First-principles data

Ca2TiWO6 (P21/c) by r²SCAN+U -> computed Kane energy EP of the lowest direct interband transition 0.01 eV, computed energy of the absorption threshold above the fundamental gap 0.52 eV, birefringence Δn at 589 nm 1.152, refractive index n (λ = 589 nm) 1.77
SbTeI (C2/m) by r²SCAN+rVV10 -> computed Kane energy EP of the lowest direct interband transition 1.19 eV, computed energy of the absorption threshold above the fundamental gap 0.46 eV